formula  symmetry  system  functional  calculated direct gap Eg,dir [eV]  measured
NaCl-type calcium monotelluride  -  +2% (001) biaxial strain, out-of-plane dimension fixed  DFT-PBE  2.563  -
Al1 In1 N2  P3m1  -  DFT-HSE06  2.114  Al0.5In0.5N (alloy, wurtzite, P63mc): optical gap 2.56 eV (film, sputtered on sapphire, degenerate n-type 10^20-10^21 cm-3, Burstein-Moss shifted)
zinc-blende indium(III) phosphide  F4̄3m  ε_biax = -1.5% in the (111) plane  HSE06@PBE  1.399  unstrained InP (cubic (-43m), F-43m): band gap 1.35 eV
CaMg2P2  P-3m1  -  HSE06@PBE  3.260  -